Within DFT (r2SCAN), a free-standing (111) slab, 1.18 nm thick, of Mo (molybdenum) in Im-3m (slab of 13 atomic layers, ordered Cl adlayer (5.8 atoms/nm²) on the top surface) is found to have a z(Cl) − z(highest film atom) of 1.65 Å and a shortest Cl–Mo adsorbate–substrate distance of 2.50 Å. Mn on Si's site in 3C-SiC in F-43m (3C polytype, charge -1, spin 2, about Cs symmetry, nucleus: C with 3 Si at 1.82 to 1.86 Å and 1 Mn at 2.01 Å, 2.01 Å from the atom with the most spin, mean of 2 alike) was studied in DD-PBE0 on HSE06 geometries, where its A_iso(¹³C) equals -8.91 MHz, its ¹³C anisotropic hyperfine parameter b (A∥ = a + 2b) equals -1.24 MHz and its net unpaired spin inside the atomic Voronoi polyhedron equals -0.007 electrons. the gas-phase ligand exchange Ni(acac)2 + SiH2I2 → Ni(acac)I + SiH2IOC(CH3)(CHC(CH3)(O)) (acac: acetylacetonate) was studied in transition-state theory with Eckart tunneling on ωB97M-V//ωB97X-D3(BJ) (remark: not checked against measurements; a ground state's spin is unsure; overstated, as the saddle lies below the reactants), where its log10(k∞/cm³ molecule⁻¹ s⁻¹) at 100 °C equals -18.0, its log10(k∞/cm³ molecule⁻¹ s⁻¹) at 200 °C equals -17.8, its log10(k∞/cm³ molecule⁻¹ s⁻¹) at 300 °C equals -17.6 and its log10(k∞/cm³ molecule⁻¹ s⁻¹) at 400 °C equals -17.5. A surface O atom (bonded to 3 Zr, and to Zn of the adsorbate; 0.3 Å below the adsorbate-free surface's top heavy atom) beside the adsorbed product of the step ZnEt* → Zn* + Et* (earlier: ZnEt2 dissociates at its bond to Et) on clean m-ZrO2(-111) (coverage 0.75 × 10¹⁴ cm⁻²) was studied in r²SCAN ΔSCF on r²SCAN+rVV10 geometries (remark: its lab check passed, but had no case like this; the product may have lower forms), where its binding energy Eb of the oxygen 1s level with respect to the vacuum level of the surface without adsorbates (calibrated to one measured line) equals 535.32 eV, its EB(O 1s) − EB(substrate O 1s) equals 0.17 eV, its initial-state contribution to the O 1s core-level shift relative to the substrate peak equals 0.13 eV and its O 1s XPS shift due to final-state effects, measured from the substrate's own peak equals 0.04 eV.